First-principles data

Crystal & Space group & System & Method & Remark & Result \\
\hline
SrCu2O4 & Pmna & - & r2SCAN & - & m$_{e}$* 1.25 m0 \\
HI & Cmc21 & at 1 GPa & rVV10 & without LO-TO splitting & ω$_{max}$(Γ) 1861 cm^-1 \\